Calculated properties

Mg3Cd4S6Se (space group Cm) by mBJ => calculated max. energy gap near EF 2.896 eV, calculated electronic gap between occupied and empty levels 2.896 eV
monoclinic Co2V2O7 (cobalt pyrovanadate) (space group C2/m, no. 12), (010) surface, 8.5 Å thick layer by DFT-HSE06 => calculated VBM–CBM gap 3.38 eV
monoclinic HgZn2Cd2STe4 (space group C2, no. 5) by Stillinger-Weber (force field) => V/N 29.5 Å³/atom
monoclinic Pb7S4Se3 (space group Cm, no. 8), antimony on the lead site (site 7 of 7), sublattice concentration 1/21 by DFT-HSE06 => calculated max. energy gap near EF 0.832 eV, calculated electronic gap between occupied and empty levels 0.000 eV
triclinic Fe2Pd5 (space group P-1, no. 2), manganese on the iron site, sublattice concentration 1/8 by DFT-PBEsol => D(E) averaged from about 0.4 eV below to about 0.4 eV above EF 0.842 states/eV per atom, electron spin polarization in an energy window around EF -48.87 %, total magnetization of the cell 32.47 μB, largest on-site spin moment 3.811 μB
Be2Re, thin (10-10)-oriented layer, t ≈ 11 Å, outermost Be atoms replaced with Zn by DFT-HSE06 => calculated VBM–CBM gap 0.00 eV
triclinic LaCoN3 (space group P-1, no. 2), (100) surface, 16.2 Å thick layer by LDA+U (remark: doubtful: it includes the strain energy of another functional's geometry) => γ_surf 0.77 J m⁻²
orthorhombic Sr2WO4 (space group Fmmm, no. 69) by DFT-r2SCAN => V/N 14.2 Å³/atom
orthorhombic Mn5B2Ge (space group Fmmm, no. 69), neutral germanium vacancy defect, 32-atom host supercell, chemical potentials taken from the elemental phases by DFT-PBEsol => energy of formation 2.76 eV
tetragonal Zr4CoGa (space group P4/mcc, no. 124) by DFT-HSE06 (remark: doubtful: it includes the strain energy of another functional's geometry) => ΔHf -0.24 eV/atom
rhombohedral perovskite lanthanum chromite, cobalt on the chromium site, sublattice concentration 1/8 by DFT-r2SCAN => total magnetization of the cell 1 μB, largest on-site spin moment 2.946 μB
C40 chromium disilicide, manganese on the silicon site, sublattice concentration 1/18 by DFT-PBEsol (remark: doubtful: the moment doesn't fit the electron count, so bands are partly filled on this k-mesh) => calculated electronic gap between occupied and empty levels 0.000 eV
trigonal W3Mo3Cr2N8 (space group P3m1, no. 156), antimony on the molybdenum site (site 3 of 3), 16.7% Sb-doped by DFT-PBEsol => a 2.818 Å, lattice parameter c 22.75 Å, per-atom volume change ΔV/V0 3.673 %
rhombohedral Si4C (space group R-3m, no. 166), (11-20) surface, 7.0 Å thick layer by AM05 (remark: doubtful) => D(E) averaged from about 0.2 eV below to about 0.2 eV above EF 0.355 states/eV per atom
monoclinic ScAs3S6 (space group P2_1/m, no. 11), silicon on the arsenic site (site 3 of 3), sublattice concentration 1/12 by HSE06+D3(BJ) => calculated max. energy gap near EF 0.660 eV, calculated electronic gap between occupied and empty levels 0.579 eV, total magnetization of the cell 1 μB, largest on-site spin moment 0.204 μB
tetragonal Ba2AgSbO6 (space group I4/m, no. 87), (100) surface, 11.2 Å thick layer by DFT-PBEsol => electron affinity χ 5.40 eV
tysonite-type bismuth trifluoride by DFT (LDA) (remark: doubtful: it includes the strain energy of another functional's geometry) => ΔHf -2.49 eV/atom [experiment: BiF3 (cubic, Fm-3m): formation enthalpy = -910.4 kJ/mol, or -2.359 eV/atom (298 K)]
orthorhombic CrMo3Fe2 (space group Amm2, no. 38) by DFT-PBEsol => calculated VBM–CBM gap 0.00 eV
tetragonal Nb2WCo9 (space group P4/mmm, no. 123) by DFT-PBEsol => D(E) averaged from about 0.4 eV below to about 0.4 eV above EF 0.960 states/eV per atom
Ba2MnB2O6 (space group C2/m), (010) surface, 8.0 Å film by r²SCAN+rVV10 (remark: not the ground state) => ionization potential (IP) 4.25 eV
monoclinic SrPt2In2 (space group P2_1/m, no. 11) by DFT-HSE06 => calculated VBM–CBM gap 0.00 eV
tetragonal Ag2CdGeS4 (space group I-42m, no. 121), lead on the silver site, sublattice concentration 1/8 by TPSS => calculated max. energy gap near EF 0.823 eV, calculated electronic gap between occupied and empty levels 0.000 eV [experiment: undoped Ag2CdGeS4 (orthorhombic, Pna2_1, Pna21): band gap = 2.32 eV]
hexagonal BaPdP (space group P-6m2, no. 187) by PET-MAD-S 1.6 (machine-learned potential) => C44 30.17 GPa, Poisson's ratio (Voigt–Reuss–Hill average) 0.313, vL (polycrystal) 4.200 km s⁻¹, shear sound speed (polycrystalline) 2.190 km s⁻¹, Debye characteristic temperature from elastic data 252.1 K
tetragonal TaW2 (space group I4/mmm, no. 139), neutral tungsten vacancy defect, 27-atom supercell by DFT-r2SCAN => average outward breathing displacement of the defect's nearest neighbours -0.056 Å, max. displacement of host atoms 0.074 Å